Calculated properties

* Cs2HgS (Fm-3m): vdW-DF-C09 lowest optical phonon at the zone centre (negative if imaginary) 61.55 cm⁻¹
* W2O3Se3 (Cmmm): PET-OMAD-S (machine-learned potential) lowest optical phonon at the zone centre (negative if imaginary) -29.21 cm⁻¹
* TiV3O8 (P2/m): CHGNet 0.3.0 (machine-learned potential) lowest optical phonon at the zone centre (negative if imaginary) -79.92 cm⁻¹
* rhombohedral bismuth(III) selenide (R-3m), P = 1.5 GPa: PBE+D3 lowest optical phonon at the zone centre (negative if imaginary) 48.01 cm⁻¹
* HfPtS4 (P2/m): PBE+D3(BJ) lowest optical phonon at the zone centre (negative if imaginary) -83.96 cm⁻¹
* ordered W0.5Mo0.5S0.5Te1.5 (P3m1), uniaxial strain ∥ [1-100]: -2.4%: rVV10 lowest optical phonon at the zone centre (negative if imaginary) 23.15 cm⁻¹
* 3R-WS2 (R3m): PBE+D3(BJ) lowest optical phonon at the zone centre (negative if imaginary) 295.8 cm⁻¹, mean electronic relative permittivity 11.78; vs observed: electronic permittivity 6.8 (3R, along c, from reflectance at 0.83 um, at liquid-nitrogen temperature)
* ZrMoGeSi3 (Amm2): PET-OMat-S (machine-learned potential) lowest optical phonon at the zone centre (negative if imaginary) 126.9 cm⁻¹